Simulation summary

With PBEsol, we obtain for C4Nb2SiTi in P3m1 (+3% shear strain between [1-100] and [0001]) a lowest optical-branch frequency at the BZ center (negative for an imaginary mode) of 82.88 cm⁻¹.
With PBEsol, we obtain for half-Heusler CoMnTe (+3% uniaxial strain along [111], other dimensions held) (remark: without LO-TO splitting) a top zone-centre optical mode of 242 cm⁻¹.
Calculations on AgCu2VSe4 (silver copper vanadium selenide) in P-42m with mBJ yield a hole effective mass (harmonic mean over directions) of 0.779 m_e.
Calculations on Y3ScO (yttrium scandium oxide) in Pm-3m with MACE-MPA-0 (machine-learned potential) yield a bulk elastic modulus of 68 GPa.